cubic Si [Fd-3m, No. 227], interstitial K at the perfect 60° dislocation, Burgers vector 1/2⟨110⟩, line along ⟨110⟩, glide plane (111), core structure: glide set, with a 5/7 ring and its core atoms paired along the line, one defect per 15.4 Å of line; HSE06 on r2SCAN geometries (remark: the same calculation in r2SCAN missed its lab check); dislocation binding energy of the defect with charge +1, positive if attractive: 4.37 eV